| Formula | System | Functional | Remark | Relative contribution of the named vibration to the band [%] |
|---|---|---|---|---|
| OH-terminated α-cristobalite SiO2(101) with 4.9 single Si-OH groups per nm² | band of the rock of CH3 bonded to C (mixed with the C-C stretch of CH3 bonded to C; the 2nd highest in wavenumber of 3 such; one mode per cell) at the reacting site after the step O-H* + SiMe3(OEt) → O-SiMe2(OEt)* + CH4, slab model with a cell area of 1.6 nm² | r2SCAN+rVV10 | the product may have lower forms | 47 |
| adsorbate-free Ir(111) | band of the rock of CH2 bonded to C and Ir (mixed with the rock of CH3 bonded to C; one mode per cell) at the reacting site before the step ZnEt* → Zn* + Et* (earlier: ZnEt2 dissociates at its bond to Et), slab model with a cell area of 1.0 nm² | r2SCAN+rVV10 | noisy force constants | 74 |